First-principles data

- In2NiCu [#123]: rMS-RPBEl average DOS within approximately ±0.2 eV of the Fermi level 0.265 states/eV per atom, ⟨v_F⟩ 9.658 10⁵ m/s
- W3TiC2Si2 [P3m1]: MS0 average DOS within approximately ±0.2 eV of the Fermi level 0.427 states/eV per atom
- LaY2Cu [#123]: SCAN average DOS within approximately ±0.2 eV of the Fermi level 1.215 states/eV per atom, ⟨v_F⟩ 3.078 10⁵ m/s
- TiPt2Ag [#139]: DFT (PBEsol) average DOS within approximately ±0.2 eV of the Fermi level 0.431 states/eV per atom, ⟨v_F⟩ 4.950 10⁵ m/s, Voigt–Reuss–Hill shear modulus 91.75 GPa, Hill Young's modulus E_H 241.7 GPa, C11 287.5 GPa, C12 184.1 GPa
- orthorhombic OsB2 [Pmmn], +2% biaxial strain in the (001) plane: hybrid DFT (HSE06) average DOS within approximately ±0.2 eV of the Fermi level 0.134 states/eV per atom, strain energy per atom 15.75 meV atom⁻¹, ⟨σ_∥⟩ (tension positive) 13.34 GPa
- AuZn5 [#189], biaxially strained by -1.5% in the (0001) plane: DFT-LDA average DOS within approximately ±0.2 eV of the Fermi level 0.219 states/eV per atom
- TaVC [#8]: HISS average DOS within approximately ±0.2 eV of the Fermi level 0.247 states/eV per atom
- AgPtCu4 [#216]: HSEsol+SOC average DOS within approximately ±0.2 eV of the Fermi level 0.306 states/eV per atom
- Ga3AlAsSb3 [#156], -1% [11-20] uniaxial strain: DFT (r2SCAN) average DOS within approximately ±0.2 eV of the Fermi level 0.026 states/eV per atom, strain energy per atom 0.780 meV atom⁻¹, σ_uniaxial (tensile > 0) -0.928 GPa
- WRuIrCu [#47]: AM05 average DOS within approximately ±0.2 eV of the Fermi level 0.566 states/eV per atom, ⟨v_F⟩ 3.665 10⁵ m/s
- Sr2GaSi [Amm2]: WC average DOS within approximately ±0.2 eV of the Fermi level 0.452 states/eV per atom, ⟨v_F⟩ 3.110 10⁵ m/s
- FeCu2Ga4 [#139], biaxially strained by -3% in the (100) plane: hybrid DFT (HSE06) average DOS within approximately ±0.2 eV of the Fermi level 0.329 states/eV per atom, strain energy per atom 21.06 meV atom⁻¹, ⟨σ_∥⟩ (tension positive) -8.451 GPa
- LaMg [#74], with the lattice vectors of LaIn: hybrid DFT (HSE06) average DOS within approximately ±0.2 eV of the Fermi level 0.836 states/eV per atom, ⟨v_F⟩ 3.381 10⁵ m/s
- Pb2Si3 [#12], with the lattice vectors of Sn2Si3: hybrid DFT (HSE06) average DOS within approximately ±0.2 eV of the Fermi level 0.041 states/eV per atom
- α-diplatinum silicide, +2% strain along the [001] axis, no transverse cell relaxation: hybrid DFT (HSE06) average DOS within approximately ±0.2 eV of the Fermi level 0.202 states/eV per atom, ⟨v_F⟩ 12.93 10⁵ m/s, strain energy per atom 5.154 meV atom⁻¹, σ_uniaxial (tensile > 0) 5.300 GPa
- IrAuIn2 [#225]: hybrid DFT (HSE06) average DOS within approximately ±0.2 eV of the Fermi level 0.327 states/eV per atom, ⟨v_F⟩ 10.67 10⁵ m/s
- Cd3Pt4Ag [#139]: DFT (r2SCAN) average DOS within approximately ±0.2 eV of the Fermi level 0.286 states/eV per atom
- ScAgCuGa [#216]: DFT (r2SCAN) average DOS within approximately ±0.2 eV of the Fermi level 0.334 states/eV per atom, ⟨v_F⟩ 6.376 10⁵ m/s
- Lu2C [#164]: WC average DOS within approximately ±0.2 eV of the Fermi level 0.767 states/eV per atom, ⟨v_F⟩ 2.284 10⁵ m/s
- Nb3Ru4Ag [#139]: HISS average DOS within approximately ±0.2 eV of the Fermi level 0.122 states/eV per atom
- Ni2PdIn [P4/mmm]: hybrid DFT (HSE06) (remark: doubtful: it relaxed to a cell whose proportions differ from the given one's by over 8%) average DOS within approximately ±0.2 eV of the Fermi level 0.382 states/eV per atom, spin polarisation in the vicinity of the Fermi level -20.46 %, largest on-site spin moment 0.862 μB
- BaSr2Cd [#139], with the lattice vectors of BaSr2Zn: r²SCAN+SOC average DOS within approximately ±0.2 eV of the Fermi level 0.906 states/eV per atom
- TiAl2 [P2/m]: DFT (r2SCAN) average DOS within approximately ±0.2 eV of the Fermi level 0.502 states/eV per atom, direction-averaged ω_p 3.956 eV, direction-averaged ρλ 15.00 10⁻¹⁶ Ω m²
- YMo2B6 [#191]: optB86b-vdW average DOS within approximately ±0.2 eV of the Fermi level 0.474 states/eV per atom
- TiSn [#194]: AM05 average DOS within approximately ±0.2 eV of the Fermi level 0.856 states/eV per atom, ⟨v_F⟩ 2.455 10⁵ m/s
- 1T-tantalum(IV) sulfide, +1.2% [11-20] uniaxial strain: DFT (r2SCAN) average DOS within approximately ±0.2 eV of the Fermi level 0.521 states/eV per atom, ⟨v_F⟩ 5.192 10⁵ m/s
- scandium disilicide [#191]: SCAN average DOS within approximately ±0.2 eV of the Fermi level 0.602 states/eV per atom, ⟨v_F⟩ 6.392 10⁵ m/s
- Ge3Si2C [#119], external pressure of 5 GPa: DFT (PBEsol) average DOS within approximately ±0.2 eV of the Fermi level 0.054 states/eV per atom
- TaTiSi4 [#12], with the lattice vectors of ZrTiSi4: DFT (PBEsol) average DOS within approximately ±0.2 eV of the Fermi level 0.401 states/eV per atom, direction-averaged ω_p 5.690 eV, direction-averaged ρλ 11.06 10⁻¹⁶ Ω m²
- Hf4CoSi [#97], with the lattice vectors of Ta4CoSi: BLYP average DOS within approximately ±0.2 eV of the Fermi level 0.825 states/eV per atom
- RhCu3 [#47], with the lattice vectors of AuCu3: DFT-LDA average DOS within approximately ±0.2 eV of the Fermi level 0.989 states/eV per atom, ⟨v_F⟩ 2.870 10⁵ m/s, largest on-site spin moment 0.000 μB
- AlZr6Sn [#187], with the lattice vectors of MgZr6Sn: DFT (r2SCAN) average DOS within approximately ±0.2 eV of the Fermi level 0.638 states/eV per atom